DFT results

With DFT (PBEsol), we obtain for FeIr2Zn (P4/mmm) (+3% biaxial strain in the (001) plane) a density of states N(E) averaged over approximately E_F ± 0.4 eV of 0.879 states/eV per atom, a maximum local spin moment of 2.497 μ_B, a magnetocrystalline anisotropy energy (positive for an easy axis) of -0.891 meV per atom, an E_MCA/V (easy axis positive) of -10.70 MJ/m³, a M_orb for the most magnetic atomic species of 0.090 μ_B and an energy difference ΔE with respect to the unstrained lattice of 14.43 meV per atom. Calculations on Ba4Hf3Se10 (I4/mmm, No. 139) (same cell size and shape as Ba4Hf3S10) with DFT (PBEsol) yield a density of states N(E) averaged over approximately E_F ± 0.4 eV of 0.145 states/eV per atom. With DFT (PBEsol), we obtain for Ga6AlN2Sb5 (Cm) a density of states N(E) averaged over approximately E_F ± 0.4 eV of 0.124 states/eV per atom. Calculations on NbNi2Al8 (Immm) (+1.5% biaxial strain in the (100) plane) with optB88-vdW (remark: doubtful: the average over energy may be far from the value at the Fermi level itself, and can even change the other way) yield a density of states N(E) averaged over approximately E_F ± 0.4 eV of 0.317 states/eV per atom. With DFT (PBEsol), we obtain for Lu6As3Sb2Bi (C2/m, No. 12) a density of states N(E) averaged over approximately E_F ± 0.4 eV of 0.182 states/eV per atom. Calculations on HfNbF6 (P4/mmm) (P4/mmm order with 33% unlike pairs) with AM05 yield a density of states N(E) averaged over approximately E_F ± 0.4 eV of 0.648 states/eV per atom and a total energy with respect to the Fm-3m-ordered phase of 7.917 meV per atom. With DFT (PBEsol), we obtain for Na2MnSnO4 (P2/m, No. 10) (ferromagnetic) a density of states N(E) averaged over approximately E_F ± 0.4 eV of 0.153 states/eV per atom, a spin polarization near E_F of 82.17 % and a maximum local spin moment of 4.371 μ_B. Calculations on Pt2CoPdNi4Si4 (Amm2, No. 38) (+1% (001) biaxial strain, out-of-plane dimension fixed) with SOGGA11 yield a density of states N(E) averaged over approximately E_F ± 0.4 eV of 0.462 states/eV per atom, an energy difference ΔE with respect to the unstrained lattice of 1.976 meV per atom and an average in-plane normal stress (+ tensile, − compressive) of 3.494 GPa. With DFT-LDA, we obtain for VSn2TaTe7Se (Pm, No. 6) (at a pressure of 2 GPa) a density of states N(E) averaged over approximately E_F ± 0.4 eV of 0.525 states/eV per atom. With DFT (PBEsol), we obtain for Zr2WNb2C5 (R-3m, No. 166) a density of states N(E) averaged over approximately E_F ± 0.4 eV of 0.310 states/eV per atom. Calculations on CaVSe3 (Pnma, No. 62) with HSEsol yield a density of states N(E) averaged over approximately E_F ± 0.4 eV of 0.191 states/eV per atom, a spin polarization near E_F of 53.16 % and a maximum local spin moment of 1.751 μ_B. With AM05, we obtain for Pd7AuIn4 (P-6m2) a density of states N(E) averaged over approximately E_F ± 0.4 eV of 0.366 states/eV per atom. Calculations on V4SiSe8 (F-43m) with MS2 yield a density of states N(E) averaged over approximately E_F ± 0.4 eV of 0.432 states/eV per atom, a spin polarization near E_F of 88.76 % and a maximum local spin moment of 1.947 μ_B. With rVV10, we obtain for Pb4Hg2Se5Te (P-3m1) a density of states N(E) averaged over approximately E_F ± 0.4 eV of 0.256 states/eV per atom. With N12, we obtain for Mn3Pt4Ni4 (Immm) (remark: not the ground state) a density of states N(E) averaged over approximately E_F ± 0.4 eV of 1.395 states/eV per atom, a spin polarization near E_F of 12.71 % and a maximum local spin moment of 3.091 μ_B. With GFN1-xTB (tight binding), we obtain for Zr5S8 (R-3m, No. 166) (remark: doubtful: it relaxed to a cell whose proportions differ from the given one's by over 8%) a density of states N(E) averaged over approximately E_F ± 0.4 eV of 2.390 states/eV per atom, a Voigt–Reuss–Hill shear modulus of 21.00 GPa, a Hill Young's modulus E_H of 54.37 GPa, an elastic stiffness c11 of 84.05 GPa, an elastic stiffness c12 of 32.39 GPa and an elastic stiffness c13 of 31.57 GPa.